Compound & Case & Method & Remark & Result \\
\hline
H-Si(110) surface with each top Si atom singly terminated & etch step (*Si)(*SiH)2SiH + HCl(g) → (*Si)(*SiH)2SiCl + H2(g) (HCl replacing H), A_cell = 1.25 nm² & HSE06-D3(BJ)//r2SCAN+rVV10 & r2SCAN+rVV10 missed its lab check on barriers & reaction barrier measured from the adsorbed initial state 1.43 eV; transition-state energy minus the sum of the isolated reactant energies 1.27 eV; reverse activation energy relative to the adsorbed products 1.39 eV \\
OH-terminated SiO2(101) (α-cristobalite, single silanols, 4.9 OH nm⁻²) & etch step (*O)2(*S)SiF + H2O(g) → (*O)2SiF(OH) + *SH (H2O breaking the Si-S back bond; S in place of one of the site's O neighbours), A_cell = 1.63 nm² & r2SCAN+rVV10 & this method missed its lab check on barriers & reaction barrier measured from the adsorbed initial state 1.60 eV; transition-state energy minus the sum of the isolated reactant energies 0.97 eV; backward barrier 0.70 eV \\